{"formula": "Ga3Ag2Mg4", "sg": "C2/m", "xc": "r2SCAN", "R(450 nm) [%]": 80, "R(550 nm) [%]": 80, "R(633 nm) [%]": 77, "R(650 nm) [%]": 76}
{"formula": "Ba3O2F", "sg": "Immm", "xc": "r2SCAN", "R(450 nm) [%]": 2, "R(550 nm) [%]": 5, "R(633 nm) [%]": 67, "R(650 nm) [%]": 72}
{"formula": "IrNiZr2", "sg": "P2_1/m", "xc": "r2SCAN", "R(450 nm) [%]": 49, "R(550 nm) [%]": 56, "R(633 nm) [%]": 56, "R(650 nm) [%]": 57}
{"formula": "ordered Mg0.75Zn0.25Zr3", "sg": "P4/mmm", "xc": "r2SCAN", "R(450 nm) [%]": 51, "R(550 nm) [%]": 55, "R(633 nm) [%]": 59, "R(650 nm) [%]": 60}
{"formula": "Cu3Pt5", "sg": "P1", "xc": "r2SCAN", "R(450 nm) [%]": 64, "R(550 nm) [%]": 69, "R(633 nm) [%]": 72, "R(650 nm) [%]": 72}
{"formula": "GaY2S", "sg": "Cmcm", "xc": "r2SCAN", "R(450 nm) [%]": 38, "R(550 nm) [%]": 40, "R(633 nm) [%]": 43, "R(650 nm) [%]": 44}
{"formula": "WMn2Sr3O9", "sg": "P-3m1", "xc": "r2SCAN+U", "R(450 nm) [%]": 10, "R(550 nm) [%]": 16, "R(633 nm) [%]": 24, "R(650 nm) [%]": 24}
{"formula": "InAu6Sc2", "sg": "C2/m", "xc": "r2SCAN", "R(450 nm) [%]": 51, "R(550 nm) [%]": 53, "R(633 nm) [%]": 53, "R(650 nm) [%]": 53}
{"formula": "NiZrHf2", "sg": "P4/mmm", "xc": "r2SCAN", "R(450 nm) [%]": 50, "R(550 nm) [%]": 62, "R(633 nm) [%]": 61, "R(650 nm) [%]": 62}
{"formula": "Ag4Mg5Ca2", "sg": "Fmmm", "xc": "r2SCAN", "R(450 nm) [%]": 70, "R(550 nm) [%]": 75, "R(633 nm) [%]": 78, "R(650 nm) [%]": 78}
{"formula": "Y2Ta2C3", "sg": "C2/m", "xc": "r2SCAN", "R(450 nm) [%]": 37, "R(550 nm) [%]": 42, "R(633 nm) [%]": 47, "R(650 nm) [%]": 47}
{"formula": "IrCoY", "sg": "Imma", "xc": "r2SCAN", "R(450 nm) [%]": 57, "R(550 nm) [%]": 57, "R(633 nm) [%]": 58, "R(650 nm) [%]": 59}
{"formula": "GaIn8Pt3", "sg": "Pm-3m", "xc": "r2SCAN", "R(450 nm) [%]": 63, "R(550 nm) [%]": 65, "R(633 nm) [%]": 57, "R(650 nm) [%]": 57}
{"formula": "Pt2Rh2La5", "sg": "Cmce", "xc": "r2SCAN", "R(450 nm) [%]": 50, "R(550 nm) [%]": 51, "R(633 nm) [%]": 54, "R(650 nm) [%]": 56}
{"formula": "GaTa3N", "sg": "Cmcm", "xc": "r2SCAN", "R(450 nm) [%]": 52, "R(550 nm) [%]": 55, "R(633 nm) [%]": 56, "R(650 nm) [%]": 56}
{"formula": "Pt2PdAgO6", "sg": "Cmmm", "xc": "r2SCAN", "R(450 nm) [%]": 36, "R(550 nm) [%]": 35, "R(633 nm) [%]": 38, "R(650 nm) [%]": 37}